Computed values

| Crystal | Symmetry | Case | Method | Calculated minimum direct band gap [eV] |
|---|---|---|---|---|
| ordered CuIn₀.₅Al₀.₅Se₂ | I4̄, tetragonal | - | DFT-HSE06 | 1.455 |
| ordered Mg₀.₄Zn₀.₆S | I4̄m2, tetragonal | - | TM | 2.663 |
| YSc₂InN₄ | P4mm, tetragonal | +0.75% biaxial strain in the (001) plane | PBE0 | 2.191 |
| ScCu₂GaO₄ | P3̄m1, trigonal | +2.25% biaxial strain in the (0001) plane, other dimensions held | DFT-HSE06 | 3.301 |